Relaxed structures from a DFT study of trisilylamine adsorbed on fluorinated rutile TiO2(110), with 5.2 terminal F and 5.2 bridging F per nm²

They can include metastable forms and reference structures, such as a clean host or a free molecule. Learned potentials proposed many of the starting structures, and made any amorphous part.

A slab (F12H21NO72Si3Ti36), relaxed in r2SCAN+rVV10 with the first 54 atoms held:
145
Lattice="10.9719 0 0 3.3121 10.4601 0 0 0 32" pbc="T T F"
H 0.694 0.504 5
H 3.074 2.247 5
H 5.455 3.991 5
H 7.835 5.734 5
H 10.216 7.477 5
H 12.597 9.221 5
H 6.2 1.511 5.433
O 2.484 1.582 5.391
O 4.865 3.325 5.391
H 8.581 3.255 5.433
H 10.962 4.998 5.433
O 7.245 5.068 5.391
H 2.371 6.741 5.433
O 9.626 6.812 5.391
H 4.751 8.485 5.433
O 12.007 8.555 5.391
H 7.132 10.228 5.433
O 3.415 10.299 5.391
O 6.676 0.872 6.001
O 9.057 2.615 6.001
O 11.438 4.358 6.001
O 2.846 6.102 6.001
O 5.227 7.845 6.001
O 7.608 9.588 6.001
Ti 0 0 7.27
Ti 5.486 0 7.27
O 9.032 0.152 7.27
O 4.321 1.591 7.27
Ti 2.381 1.743 7.27
Ti 7.867 1.743 7.27
O 11.413 1.895 7.27
O 6.701 3.335 7.27
Ti 4.761 3.487 7.27
Ti 10.247 3.487 7.27
O 2.821 3.639 7.27
O 9.082 5.078 7.27
Ti 1.656 5.23 7.27
Ti 7.142 5.23 7.27
O 5.202 5.382 7.27
O 11.463 6.821 7.27
Ti 4.037 6.973 7.27
Ti 9.523 6.973 7.27
O 7.583 7.125 7.27
O 2.871 8.565 7.27
Ti 6.417 8.717 7.27
Ti 11.903 8.717 7.27
O 9.963 8.869 7.27
O 5.252 10.308 7.27
O 6.676 0.872 8.538
O 9.057 2.615 8.538
O 11.438 4.358 8.538
O 2.846 6.102 8.538
O 5.227 7.845 8.538
O 7.608 9.588 8.538
O 2.405 1.734 9.281
O 4.785 3.478 9.281
O 7.167 5.221 9.28
O 9.547 6.963 9.281
O 11.928 8.708 9.281
O 3.337 10.451 9.281
O 8.619 0.722 10.531
Ti 6.68 0.853 10.497
O 4.76 0.997 10.544
O 11 2.466 10.529
Ti 9.061 2.598 10.496
O 7.141 2.741 10.544
O 2.409 4.209 10.53
Ti 11.442 4.341 10.497
O 9.522 4.485 10.544
O 4.789 5.952 10.53
Ti 2.85 6.085 10.497
O 11.902 6.227 10.543
O 7.171 7.696 10.53
Ti 5.232 7.827 10.497
O 3.312 7.971 10.544
O 9.551 9.439 10.529
Ti 7.612 9.572 10.499
O 5.692 9.714 10.546
Ti 1.158 0.825 10.571
Ti 3.539 2.569 10.572
Ti 5.919 4.31 10.574
Ti 8.301 6.057 10.567
Ti 10.683 7.8 10.575
Ti 13.062 9.541 10.573
O 2.396 1.734 11.823
O 4.778 3.474 11.821
O 7.157 5.222 11.82
O 9.538 6.967 11.824
O 11.921 8.705 11.822
O 3.328 10.452 11.822
O 6.694 0.849 12.521
O 9.078 2.597 12.519
O 11.459 4.34 12.52
O 2.864 6.084 12.52
O 5.249 7.827 12.52
O 7.633 9.571 12.525
Ti 7.935 1.659 13.708
Ti 10.317 3.401 13.712
Ti 1.724 5.146 13.711
Ti 4.103 6.89 13.71
Ti 6.487 8.629 13.712
Ti 8.867 10.378 13.72
O 9.027 0.158 13.78
O 4.356 1.547 13.808
O 11.41 1.906 13.769
O 6.739 3.293 13.793
O 2.825 3.653 13.773
O 9.121 5.035 13.795
O 5.2 5.39 13.773
O 11.499 6.777 13.799
O 7.584 7.137 13.775
O 2.917 8.523 13.793
O 9.971 8.881 13.794
O 5.292 10.267 13.808
Ti 2.438 1.672 13.896
Ti 4.819 3.417 13.904
Ti 7.201 5.155 13.889
Ti 9.582 6.899 13.898
Ti 11.962 8.643 13.905
Ti 3.372 10.386 13.9
F 6.696 0.873 15.017
F 9.078 2.596 15.017
F 11.459 4.338 15.019
F 2.867 6.084 15.018
F 5.251 7.814 15.016
F 7.631 9.563 15.021
F 2.349 1.794 15.649
F 7.131 5.248 15.643
F 10.95 0.03 15.652
F 4.758 3.506 15.657
F 9.505 6.979 15.656
F 11.941 8.704 15.66
H 9.78 9.565 16.935
H 5.565 9.664 16.95
H 4.09 0.663 17.597
H 5.747 6.85 17.821
Si 6.578 9.953 17.992
H 8.005 5.991 18.173
N 7.656 8.602 18.18
Si 9.36 8.944 18.213
H 10.1 7.683 18.442
Si 7.024 7.028 18.559
H 9.681 9.907 19.299
H 5.86 10.26 19.256
H 6.733 6.896 20.011

A slab (F12H21NO72Si3Ti36), relaxed in r2SCAN+rVV10 with the first 54 atoms held:
145
Lattice="10.9719 0 0 3.3121 10.4601 0 0 0 32" pbc="T T F"
H 0.694 0.504 5
H 3.074 2.247 5
H 5.455 3.991 5
H 7.835 5.734 5
H 10.216 7.477 5
H 12.597 9.221 5
H 6.2 1.511 5.433
O 2.484 1.582 5.391
O 4.865 3.325 5.391
H 8.581 3.255 5.433
H 10.962 4.998 5.433
O 7.245 5.068 5.391
H 2.371 6.741 5.433
O 9.626 6.812 5.391
H 4.751 8.485 5.433
O 12.007 8.555 5.391
H 7.132 10.228 5.433
O 3.415 10.299 5.391
O 6.676 0.872 6.001
O 9.057 2.615 6.001
O 11.438 4.358 6.001
O 2.846 6.102 6.001
O 5.227 7.845 6.001
O 7.608 9.588 6.001
Ti 0 0 7.27
Ti 5.486 0 7.27
O 9.032 0.152 7.27
O 4.321 1.591 7.27
Ti 2.381 1.743 7.27
Ti 7.867 1.743 7.27
O 11.413 1.895 7.27
O 6.701 3.335 7.27
Ti 4.761 3.487 7.27
Ti 10.247 3.487 7.27
O 2.821 3.639 7.27
O 9.082 5.078 7.27
Ti 1.656 5.23 7.27
Ti 7.142 5.23 7.27
O 5.202 5.382 7.27
O 11.463 6.821 7.27
Ti 4.037 6.973 7.27
Ti 9.523 6.973 7.27
O 7.583 7.125 7.27
O 2.871 8.565 7.27
Ti 6.417 8.717 7.27
Ti 11.903 8.717 7.27
O 9.963 8.869 7.27
O 5.252 10.308 7.27
O 6.676 0.872 8.538
O 9.057 2.615 8.538
O 11.438 4.358 8.538
O 2.846 6.102 8.538
O 5.227 7.845 8.538
O 7.608 9.588 8.538
O 2.404 1.735 9.28
O 4.783 3.479 9.282
O 7.166 5.223 9.281
O 9.546 6.965 9.282
O 11.927 8.709 9.281
O 3.335 10.453 9.28
O 8.619 0.723 10.532
Ti 6.682 0.853 10.497
O 4.76 0.999 10.542
O 11 2.466 10.531
Ti 9.059 2.601 10.498
O 7.141 2.742 10.542
O 2.409 4.21 10.531
Ti 11.443 4.34 10.498
O 9.521 4.485 10.543
O 4.789 5.953 10.53
Ti 2.847 6.089 10.497
O 11.902 6.228 10.542
O 7.17 7.696 10.531
Ti 5.232 7.825 10.497
O 3.311 7.972 10.541
O 9.551 9.44 10.53
Ti 7.609 9.575 10.497
O 5.692 9.716 10.542
Ti 1.159 0.826 10.566
Ti 3.545 2.575 10.566
Ti 5.924 4.315 10.579
Ti 8.302 6.058 10.57
Ti 10.681 7.8 10.577
Ti 13.06 9.542 10.573
O 2.397 1.736 11.82
O 4.779 3.475 11.822
O 7.157 5.22 11.822
O 9.539 6.965 11.823
O 11.92 8.707 11.823
O 3.33 10.45 11.821
O 6.693 0.856 12.522
O 9.072 2.602 12.522
O 11.454 4.344 12.522
O 2.864 6.09 12.52
O 5.244 7.829 12.518
O 7.629 9.574 12.521
Ti 7.931 1.664 13.711
Ti 10.317 3.4 13.715
Ti 1.724 5.146 13.711
Ti 4.101 6.894 13.711
Ti 6.487 8.631 13.709
Ti 8.866 10.377 13.718
O 9.031 0.165 13.775
O 4.358 1.551 13.805
O 11.406 1.907 13.762
O 6.737 3.294 13.806
O 2.825 3.658 13.764
O 9.118 5.038 13.806
O 5.199 5.394 13.777
O 11.5 6.783 13.805
O 7.582 7.137 13.773
O 2.91 8.525 13.803
O 9.964 8.883 13.78
O 5.291 10.268 13.802
Ti 2.442 1.668 13.873
Ti 4.816 3.421 13.907
Ti 7.199 5.16 13.904
Ti 9.582 6.899 13.904
Ti 11.958 8.648 13.908
Ti 3.367 10.39 13.889
F 6.697 0.855 15.022
F 9.077 2.596 15.022
F 11.461 4.338 15.02
F 2.867 6.084 15.02
F 5.251 7.825 15.015
F 7.627 9.564 15.018
F 10.966 0.03 15.647
F 2.348 1.808 15.627
F 4.748 3.509 15.66
F 7.128 5.258 15.656
F 9.511 7.002 15.655
F 11.902 8.743 15.66
H 4.348 0.759 17.194
H 11.291 2.239 17.416
H 4.08 8.572 17.474
H 6.504 8.575 17.681
N 1.962 0.326 18.299
Si 3.493 1.151 18.34
H 3.226 2.608 18.313
Si 5.228 9.052 18.277
H 10.335 0.309 18.545
Si 0.506 1.253 18.509
H 4.233 0.813 19.584
H 5.109 8.484 19.645
H 11.528 2.006 19.789

A slab (F12H21NO72Si3Ti36), relaxed in r2SCAN+rVV10 with the first 54 atoms held:
145
Lattice="10.9719 0 0 3.3121 10.4601 0 0 0 32" pbc="T T F"
H 0.694 0.504 5
H 3.074 2.247 5
H 5.455 3.991 5
H 7.835 5.734 5
H 10.216 7.477 5
H 12.597 9.221 5
H 6.2 1.511 5.433
O 2.484 1.582 5.391
O 4.865 3.325 5.391
H 8.581 3.255 5.433
H 10.962 4.998 5.433
O 7.245 5.068 5.391
H 2.371 6.741 5.433
O 9.626 6.812 5.391
H 4.751 8.485 5.433
O 12.007 8.555 5.391
H 7.132 10.228 5.433
O 3.415 10.299 5.391
O 6.676 0.872 6.001
O 9.057 2.615 6.001
O 11.438 4.358 6.001
O 2.846 6.102 6.001
O 5.227 7.845 6.001
O 7.608 9.588 6.001
Ti 0 0 7.27
Ti 5.486 0 7.27
O 9.032 0.152 7.27
O 4.321 1.591 7.27
Ti 2.381 1.743 7.27
Ti 7.867 1.743 7.27
O 11.413 1.895 7.27
O 6.701 3.335 7.27
Ti 4.761 3.487 7.27
Ti 10.247 3.487 7.27
O 2.821 3.639 7.27
O 9.082 5.078 7.27
Ti 1.656 5.23 7.27
Ti 7.142 5.23 7.27
O 5.202 5.382 7.27
O 11.463 6.821 7.27
Ti 4.037 6.973 7.27
Ti 9.523 6.973 7.27
O 7.583 7.125 7.27
O 2.871 8.565 7.27
Ti 6.417 8.717 7.27
Ti 11.903 8.717 7.27
O 9.963 8.869 7.27
O 5.252 10.308 7.27
O 6.676 0.872 8.538
O 9.057 2.615 8.538
O 11.438 4.358 8.538
O 2.846 6.102 8.538
O 5.227 7.845 8.538
O 7.608 9.588 8.538
O 2.405 1.736 9.28
O 4.785 3.479 9.28
O 7.165 5.222 9.281
O 9.546 6.967 9.281
O 11.927 8.709 9.281
O 3.335 10.452 9.281
O 8.619 0.724 10.53
Ti 6.678 0.855 10.496
O 4.76 0.999 10.543
O 10.999 2.467 10.531
Ti 9.058 2.598 10.498
O 7.14 2.743 10.542
O 2.408 4.21 10.533
Ti 11.439 4.341 10.497
O 9.521 4.485 10.541
O 4.789 5.954 10.531
Ti 2.848 6.085 10.497
O 11.902 6.229 10.543
O 7.169 7.696 10.531
Ti 5.228 7.828 10.499
O 3.31 7.972 10.543
O 9.55 9.44 10.532
Ti 7.609 9.571 10.496
O 5.691 9.715 10.541
Ti 1.156 0.826 10.576
Ti 3.536 2.568 10.571
Ti 5.919 4.314 10.57
Ti 8.299 6.056 10.576
Ti 10.679 7.799 10.572
Ti 13.06 9.544 10.572
O 2.397 1.731 11.82
O 4.778 3.479 11.819
O 7.157 5.223 11.824
O 9.539 6.961 11.822
O 11.92 8.709 11.823
O 3.329 10.45 11.824
O 6.698 0.86 12.518
O 9.075 2.601 12.521
O 11.451 4.344 12.52
O 2.865 6.09 12.522
O 5.245 7.831 12.525
O 7.621 9.57 12.518
Ti 7.934 1.661 13.713
Ti 10.315 3.403 13.713
Ti 1.722 5.146 13.708
Ti 4.103 6.889 13.716
Ti 6.483 8.638 13.715
Ti 8.867 10.377 13.702
O 9.032 0.167 13.771
O 4.358 1.551 13.791
O 11.414 1.911 13.772
O 6.74 3.296 13.801
O 2.818 3.649 13.768
O 9.116 5.038 13.806
O 5.201 5.395 13.775
O 11.504 6.783 13.801
O 7.585 7.14 13.786
O 2.908 8.525 13.819
O 9.956 8.879 13.767
O 5.288 10.265 13.809
Ti 2.44 1.674 13.902
Ti 4.82 3.415 13.89
Ti 7.2 5.162 13.906
Ti 9.579 6.903 13.904
Ti 11.96 8.646 13.898
Ti 3.368 10.392 13.906
F 6.695 0.851 15.016
F 9.078 2.595 15.021
F 11.459 4.341 15.019
F 2.869 6.063 15.019
F 5.253 7.818 15.021
F 7.632 9.588 15.014
F 4.747 3.5 15.644
F 11.859 8.762 15.649
F 10.953 0.057 15.656
F 2.378 1.767 15.654
F 7.119 5.251 15.662
F 9.537 6.986 15.658
H 3.177 8.103 16.794
H 7.38 7.754 17.039
H 5.735 9.502 17.4
Si 6.378 8.296 17.988
H 4.953 4.489 18.063
Si 3.464 7.594 18.154
N 5.13 7.131 18.291
H 2.639 6.388 18.419
H 7.037 5.458 18.858
Si 5.556 5.557 18.893
H 3.107 8.658 19.126
H 7.086 8.684 19.235
H 5.092 5.38 20.293

A slab (F12H21NO72Si3Ti36), relaxed in r2SCAN+rVV10 with the first 54 atoms held:
145
Lattice="10.9719 0 0 3.3121 10.4601 0 0 0 32" pbc="T T F"
H 0.694 0.504 5
H 3.074 2.247 5
H 5.455 3.991 5
H 7.835 5.734 5
H 10.216 7.477 5
H 12.597 9.221 5
H 6.2 1.511 5.433
O 2.484 1.582 5.391
O 4.865 3.325 5.391
H 8.581 3.255 5.433
H 10.962 4.998 5.433
O 7.245 5.068 5.391
H 2.371 6.741 5.433
O 9.626 6.812 5.391
H 4.751 8.485 5.433
O 12.007 8.555 5.391
H 7.132 10.228 5.433
O 3.415 10.299 5.391
O 6.676 0.872 6.001
O 9.057 2.615 6.001
O 11.438 4.358 6.001
O 2.846 6.102 6.001
O 5.227 7.845 6.001
O 7.608 9.588 6.001
Ti 0 0 7.27
Ti 5.486 0 7.27
O 9.032 0.152 7.27
O 4.321 1.591 7.27
Ti 2.381 1.743 7.27
Ti 7.867 1.743 7.27
O 11.413 1.895 7.27
O 6.701 3.335 7.27
Ti 4.761 3.487 7.27
Ti 10.247 3.487 7.27
O 2.821 3.639 7.27
O 9.082 5.078 7.27
Ti 1.656 5.23 7.27
Ti 7.142 5.23 7.27
O 5.202 5.382 7.27
O 11.463 6.821 7.27
Ti 4.037 6.973 7.27
Ti 9.523 6.973 7.27
O 7.583 7.125 7.27
O 2.871 8.565 7.27
Ti 6.417 8.717 7.27
Ti 11.903 8.717 7.27
O 9.963 8.869 7.27
O 5.252 10.308 7.27
O 6.676 0.872 8.538
O 9.057 2.615 8.538
O 11.438 4.358 8.538
O 2.846 6.102 8.538
O 5.227 7.845 8.538
O 7.608 9.588 8.538
O 2.411 1.742 9.305
O 4.779 3.477 9.323
O 7.162 5.223 9.323
O 9.535 6.959 9.311
O 11.913 8.7 9.299
O 3.337 10.454 9.293
Ti 13.108 9.577 10.406
O 8.63 0.711 10.53
Ti 1.301 0.931 10.518
Ti 6.692 0.86 10.484
O 11.006 2.459 10.539
Ti 9.071 2.603 10.483
Ti 11.451 4.349 10.479
Ti 5.973 4.353 10.541
O 4.79 5.955 10.548
Ti 2.857 6.095 10.481
Ti 5.239 7.839 10.481
Ti 10.639 7.769 10.537
O 3.301 7.988 10.541
O 9.56 9.435 10.543
Ti 7.621 9.58 10.478
O 5.685 9.727 10.547
O 4.761 1.006 10.565
O 7.14 2.745 10.557
O 2.414 4.21 10.554
O 9.518 4.489 10.565
O 11.898 6.241 10.551
O 7.171 7.695 10.554
Ti 3.641 2.645 10.661
Ti 8.305 6.061 10.663
O 11.938 8.723 11.848
O 3.313 10.443 11.82
O 2.385 1.729 11.851
O 4.781 3.484 11.864
O 7.152 5.221 11.863
O 9.546 6.974 11.855
O 6.712 0.854 12.539
O 9.069 2.586 12.535
O 11.454 4.351 12.529
O 2.855 6.112 12.536
O 5.229 7.843 12.534
O 7.623 9.58 12.531
Ti 11.922 8.707 13.641
Ti 3.335 10.454 13.603
Ti 5.495 0.004 13.721
Ti 10.249 3.489 13.716
Ti 1.678 5.207 13.725
Ti 4.059 6.952 13.733
Ti 6.447 8.69 13.719
O 4.343 1.552 13.836
Ti 7.879 1.739 13.752
O 11.394 1.885 13.837
O 6.737 3.298 13.845
O 2.809 3.649 13.834
O 9.123 5.051 13.833
O 5.196 5.402 13.834
O 7.589 7.15 13.833
O 9.055 0.151 13.904
Ti 2.385 1.73 13.95
O 11.51 6.812 13.857
O 2.901 8.562 13.903
O 9.99 8.891 13.855
O 5.254 10.267 13.852
Ti 4.78 3.478 13.966
Ti 7.161 5.22 13.963
Ti 9.553 6.977 13.981
F 11.451 4.339 15.044
F 7.62 9.58 15.05
F 6.681 0.859 15.062
F 9.08 2.614 15.061
F 2.861 6.093 15.06
F 5.247 7.831 15.06
F 2.339 1.706 15.736
F 4.759 3.481 15.727
F 7.156 5.238 15.724
H 0.074 0.234 15.772
F 9.551 6.975 15.75
F 11.882 8.664 15.909
H 5.327 9.745 16.936
Si 3.976 10.305 17.091
H 11.54 6.015 17.186
F 8.564 0.271 17.316
H 12.217 5.796 17.405
Si 12.239 9.196 17.401
H 4.174 6.679 17.535
N 2.92 9.041 17.689
H 0.622 1.047 17.944
H 11.358 8.482 18.32
Si 3.652 7.668 18.502
H 4.76 8.183 19.339
H 2.614 7.048 19.357

A slab (F12H21NO72Si3Ti36), relaxed in r2SCAN+rVV10 with the first 54 atoms held:
145
Lattice="10.9719 0 0 3.3121 10.4601 0 0 0 32" pbc="T T F"
H 0.694 0.504 5
H 3.074 2.247 5
H 5.455 3.991 5
H 7.835 5.734 5
H 10.216 7.477 5
H 12.597 9.221 5
H 6.2 1.511 5.433
O 2.484 1.582 5.391
O 4.865 3.325 5.391
H 8.581 3.255 5.433
H 10.962 4.998 5.433
O 7.245 5.068 5.391
H 2.371 6.741 5.433
O 9.626 6.812 5.391
H 4.751 8.485 5.433
O 12.007 8.555 5.391
H 7.132 10.228 5.433
O 3.415 10.299 5.391
O 6.676 0.872 6.001
O 9.057 2.615 6.001
O 11.438 4.358 6.001
O 2.846 6.102 6.001
O 5.227 7.845 6.001
O 7.608 9.588 6.001
Ti 0 0 7.27
Ti 5.486 0 7.27
O 9.032 0.152 7.27
O 4.321 1.591 7.27
Ti 2.381 1.743 7.27
Ti 7.867 1.743 7.27
O 11.413 1.895 7.27
O 6.701 3.335 7.27
Ti 4.761 3.487 7.27
Ti 10.247 3.487 7.27
O 2.821 3.639 7.27
O 9.082 5.078 7.27
Ti 1.656 5.23 7.27
Ti 7.142 5.23 7.27
O 5.202 5.382 7.27
O 11.463 6.821 7.27
Ti 4.037 6.973 7.27
Ti 9.523 6.973 7.27
O 7.583 7.125 7.27
O 2.871 8.565 7.27
Ti 6.417 8.717 7.27
Ti 11.903 8.717 7.27
O 9.963 8.869 7.27
O 5.252 10.308 7.27
O 6.676 0.872 8.538
O 9.057 2.615 8.538
O 11.438 4.358 8.538
O 2.846 6.102 8.538
O 5.227 7.845 8.538
O 7.608 9.588 8.538
O 2.395 1.728 9.296
O 4.788 3.48 9.295
O 7.172 5.227 9.308
O 9.542 6.963 9.324
O 11.924 8.707 9.324
O 3.322 10.442 9.309
Ti 3.59 2.606 10.403
Ti 1.113 0.793 10.53
Ti 6.689 0.864 10.482
O 4.751 1.014 10.548
O 11.007 2.46 10.537
Ti 9.069 2.604 10.479
O 2.42 4.197 10.533
Ti 11.452 4.345 10.478
Ti 6.066 4.42 10.529
O 4.797 5.946 10.537
Ti 2.863 6.091 10.478
Ti 5.242 7.836 10.479
Ti 10.732 7.836 10.531
O 9.553 9.441 10.548
Ti 7.62 9.58 10.482
O 8.621 0.72 10.552
O 7.135 2.752 10.551
O 9.521 4.491 10.565
O 11.903 6.231 10.56
O 7.176 7.696 10.552
O 3.309 7.977 10.565
O 5.688 9.726 10.551
Ti 8.396 6.125 10.671
Ti 13.068 9.547 10.672
O 2.405 1.746 11.833
O 4.766 3.475 11.833
O 0.024 0.003 11.856
O 7.146 5.218 11.856
O 9.54 6.971 11.866
O 11.915 8.709 11.866
O 6.689 0.867 12.536
O 9.072 2.598 12.537
O 11.461 4.332 12.529
O 2.876 6.08 12.529
O 5.25 7.834 12.537
O 7.62 9.584 12.536
Ti 2.393 1.731 13.616
Ti 4.782 3.48 13.616
Ti 7.895 1.709 13.736
Ti 10.243 3.493 13.723
Ti 1.667 5.228 13.707
Ti 4.043 6.988 13.723
Ti 6.453 8.688 13.736
Ti 8.819 10.443 13.73
O 9.039 0.172 13.85
O 9.107 5.032 13.834
O 11.502 6.781 13.821
O 7.574 7.134 13.849
O 2.92 8.536 13.834
O 9.962 8.884 13.846
O 4.343 1.573 13.86
O 11.446 1.916 13.874
O 6.7 3.293 13.872
O 2.831 3.638 13.864
O 5.185 5.366 13.874
O 5.304 10.305 13.872
Ti 0.038 0.006 14.001
Ti 7.137 5.205 14.001
Ti 9.542 6.963 13.958
Ti 11.921 8.704 13.957
F 6.685 0.864 15.063
F 9.076 2.607 15.058
F 11.46 4.352 15.051
F 2.857 6.087 15.051
F 5.24 7.833 15.058
F 7.625 9.586 15.063
F 9.559 6.937 15.721
F 11.939 8.682 15.722
F 7.148 5.205 15.764
F 3.347 10.455 15.764
F 2.544 1.866 15.947
F 4.607 3.378 15.947
Si 3.455 2.787 16.913
H 9.802 9.171 17.267
H 11.325 2.569 17.401
H 4.593 5.68 17.401
N 2.543 4.029 17.561
H 11.06 4.994 17.685
H 2.359 6.661 17.68
H 9.394 9.647 17.667
H 4.137 1.857 17.812
Si 11.834 3.793 18.057
Si 3.272 5.563 18.055
H 11.793 3.623 19.531
H 3.445 5.554 19.529

A slab (F12H21NO72Si3Ti36, net moment 2 μB), relaxed in r2SCAN+rVV10 with the first 54 atoms held:
145
Lattice="10.9719 0 0 3.3121 10.4601 0 0 0 32" pbc="T T F"
H 0.694 0.504 5
H 3.074 2.247 5
H 5.455 3.991 5
H 7.835 5.734 5
H 10.216 7.477 5
H 12.597 9.221 5
H 6.2 1.511 5.433
O 2.484 1.582 5.391
O 4.865 3.325 5.391
H 8.581 3.255 5.433
H 10.962 4.998 5.433
O 7.245 5.068 5.391
H 2.371 6.741 5.433
O 9.626 6.812 5.391
H 4.751 8.485 5.433
O 12.007 8.555 5.391
H 7.132 10.228 5.433
O 3.415 10.299 5.391
O 6.676 0.872 6.001
O 9.057 2.615 6.001
O 11.438 4.358 6.001
O 2.846 6.102 6.001
O 5.227 7.845 6.001
O 7.608 9.588 6.001
Ti 0 0 7.27
Ti 5.486 0 7.27
O 9.032 0.152 7.27
O 4.321 1.591 7.27
Ti 2.381 1.743 7.27
Ti 7.867 1.743 7.27
O 11.413 1.895 7.27
O 6.701 3.335 7.27
Ti 4.761 3.487 7.27
Ti 10.247 3.487 7.27
O 2.821 3.639 7.27
O 9.082 5.078 7.27
Ti 1.656 5.23 7.27
Ti 7.142 5.23 7.27
O 5.202 5.382 7.27
O 11.463 6.821 7.27
Ti 4.037 6.973 7.27
Ti 9.523 6.973 7.27
O 7.583 7.125 7.27
O 2.871 8.565 7.27
Ti 6.417 8.717 7.27
Ti 11.903 8.717 7.27
O 9.963 8.869 7.27
O 5.252 10.308 7.27
O 6.676 0.872 8.538
O 9.057 2.615 8.538
O 11.438 4.358 8.538
O 2.846 6.102 8.538
O 5.227 7.845 8.538
O 7.608 9.588 8.538
O 2.395 1.729 9.296
O 4.787 3.481 9.296
O 7.172 5.228 9.309
O 9.542 6.964 9.325
O 11.923 8.708 9.325
O 3.322 10.443 9.309
Ti 3.589 2.608 10.404
Ti 1.113 0.793 10.53
Ti 6.688 0.865 10.473
O 4.751 1.015 10.549
O 11.007 2.46 10.538
Ti 9.069 2.604 10.47
O 2.42 4.198 10.534
Ti 11.451 4.345 10.468
Ti 6.066 4.42 10.53
O 4.797 5.947 10.537
Ti 2.863 6.091 10.468
Ti 5.242 7.836 10.47
Ti 10.732 7.837 10.532
O 9.552 9.442 10.55
Ti 7.619 9.581 10.473
O 8.621 0.721 10.553
O 7.135 2.753 10.551
O 9.521 4.491 10.566
O 11.903 6.231 10.562
O 7.175 7.696 10.553
O 3.309 7.977 10.566
O 5.687 9.727 10.552
Ti 8.396 6.125 10.671
Ti 13.068 9.547 10.672
O 2.404 1.746 11.834
O 4.766 3.475 11.834
O 0.024 0.003 11.856
O 7.146 5.218 11.856
O 9.54 6.971 11.867
O 11.915 8.71 11.867
O 6.689 0.867 12.537
O 9.073 2.598 12.538
O 11.461 4.332 12.529
O 2.877 6.08 12.529
O 5.25 7.833 12.538
O 7.62 9.583 12.537
Ti 2.394 1.73 13.617
Ti 4.782 3.48 13.617
Ti 7.895 1.709 13.733
Ti 10.243 3.493 13.72
Ti 1.666 5.228 13.703
Ti 4.044 6.988 13.72
Ti 6.453 8.688 13.733
Ti 8.82 10.442 13.726
O 9.107 5.031 13.834
O 11.503 6.78 13.821
O 2.921 8.536 13.835
O 9.962 8.884 13.847
O 9.039 0.172 13.85
O 4.343 1.573 13.86
O 11.446 1.915 13.876
O 6.7 3.293 13.872
O 2.832 3.637 13.864
O 5.185 5.365 13.876
O 7.574 7.133 13.851
O 5.304 10.305 13.872
Ti 0.038 0.006 14.002
Ti 7.138 5.204 14.002
Ti 9.542 6.962 13.958
Ti 11.921 8.704 13.958
F 11.461 4.352 15.05
F 2.857 6.086 15.05
F 6.684 0.864 15.062
F 9.077 2.607 15.058
F 5.24 7.833 15.058
F 7.624 9.587 15.062
F 9.56 6.936 15.722
F 11.939 8.681 15.722
F 7.149 5.205 15.765
F 3.346 10.455 15.764
F 2.544 1.866 15.947
F 4.606 3.378 15.947
Si 3.454 2.787 16.914
H 9.791 9.169 17.27
H 11.325 2.568 17.401
H 4.593 5.68 17.401
N 2.543 4.029 17.561
H 11.059 4.994 17.677
H 2.358 6.66 17.68
H 9.381 9.651 17.662
H 4.135 1.857 17.814
Si 11.832 3.794 18.054
Si 3.272 5.563 18.055
H 11.788 3.629 19.528
H 3.443 5.554 19.529
